Computed values

Calculations on K1 Na1 Nb1 O6 Sb1 (F-43m, cubic) (-1.5% equibiaxial strain in (110)) with PBE yield an energy relative to the unstrained structure of 6.688 meV atom⁻¹ and an average of the two in-plane principal stresses (tension taken as positive) of -5.472 GPa.
With PBEsol, we obtain for C1 Mg1 Se1 Sn1 (R3m, rhombohedral) (under uniaxial strain of -2.4% in the [11-20] direction, other dimensions fixed) an energy relative to the unstrained structure of 3.746 meV atom⁻¹ and an applied uniaxial stress (σ > 0 for tension) of -2.303 GPa.
With PBE, we obtain for Cu2SnS3 (Cc) (-3% biaxial strain in the (001) plane) an energy relative to the unstrained structure of 15.52 meV atom⁻¹ and an average of the two in-plane principal stresses (tension taken as positive) of -3.958 GPa.
With PBE, we obtain for Al2 Rh1 Ru3 Ti2 (P4/mmm, tetragonal) (-2% equibiaxial strain in (001)) (remark: doubtful) an energy relative to the unstrained structure of 16.01 meV atom⁻¹.
With PET-MAD-S 1.6 (machine-learned potential), we obtain for BaSrTiHfO6 (I-4) (+2% biaxial strain in the (110) plane) an energy relative to the unstrained structure of 10.46 meV atom⁻¹ and an average of the two in-plane principal stresses (tension taken as positive) of 5.800 GPa.
With PET-OMat-S (machine-learned potential), we obtain for ordered Hf0.5Ti0.5O2 (C2/m, monoclinic) (+3% (010) biaxial strain, out-of-plane dimension fixed) an energy relative to the unstrained structure of 28.66 meV atom⁻¹ and an average of the two in-plane principal stresses (tension taken as positive) of 10.88 GPa.
Calculations on a 2D slab of gallium monotelluride (uniaxial strain of +1.5% parallel to the shortest primitive vector, no Poisson relaxation) with SevenNet-0 (machine-learned potential) yield an energy relative to the unstrained structure of 1.306 meV atom⁻¹ and a 2D uniaxial stress σ (positive in tension) of 0.720 N/m.
Calculations on indium(II) selenide (I4/mcm, tetragonal) (under uniaxial strain of -3% in the [001] direction, other dimensions fixed) with r²SCAN yield an energy relative to the unstrained structure of 6.275 meV atom⁻¹ and an applied uniaxial stress (σ > 0 for tension) of -2.369 GPa.
Calculations on LaY (P-6m2) (+3.6% biaxial strain in the (0001) plane, other dimensions held) with PBE (remark: doubtful) yield an energy relative to the unstrained structure of 22.17 meV atom⁻¹.
Calculations on C4 Nb1 Ta2 V1 (Pmm2, orthorhombic) ([100] axis strained uniaxially by -2.25%) with r2SCAN+rVV10 yield an energy relative to the unstrained structure of 8.897 meV atom⁻¹ and an applied uniaxial stress (σ > 0 for tension) of -11.50 GPa.
With SevenNet-0+D3(BJ) (machine-learned potential), we obtain for Al2 N3 Y1 (Cmc2_1, orthorhombic) ([010] axis strained uniaxially by -2%) an energy relative to the unstrained structure of 2.313 meV atom⁻¹ and an applied uniaxial stress (σ > 0 for tension) of -2.950 GPa.
With SevenNet-0 (machine-learned potential), we obtain for As1 Mn3 Ni3 P2 (P-6, hexagonal) (+2.4% (0001) biaxial strain, out-of-plane dimension fixed) an energy relative to the unstrained structure of 12.76 meV atom⁻¹ and an average of the two in-plane principal stresses (tension taken as positive) of 6.580 GPa.
Calculations on Ag1 Cu2 Ga1 (P4/mmm, tetragonal) (+1% equibiaxial strain in (001)) with MACE-MPA-0 (machine-learned potential) (remark: doubtful: it relaxed to a cell whose proportions differ from the given one's by over 8%) yield an energy relative to the unstrained structure of 0.408 meV atom⁻¹ and an average of the two in-plane principal stresses (tension taken as positive) of 0.474 GPa.
With MACE-MPA-0 (machine-learned potential), we obtain for ordered In0.75Ga0.25Se (Cmmm, orthorhombic) ([001] axis strained uniaxially by -1.5%) an energy relative to the unstrained structure of 0.781 meV atom⁻¹ and an applied uniaxial stress (σ > 0 for tension) of -0.657 GPa.
Calculations on Ba2 O6 Sn1 Ti1 (Fm-3m, cubic) (-0.8% equibiaxial strain in (001)) with PET-OMat-S (machine-learned potential) yield an energy relative to the unstrained structure of 1.572 meV atom⁻¹ and an average of the two in-plane principal stresses (tension taken as positive) of -2.297 GPa.
Calculations on CuAu-I ordered In0.5Ga0.5As (P-4m2, tetragonal) (-1.5% equibiaxial strain in (001)) with revPBE yield an energy relative to the unstrained structure of 3.423 meV atom⁻¹ and an average of the two in-plane principal stresses (tension taken as positive) of -1.292 GPa.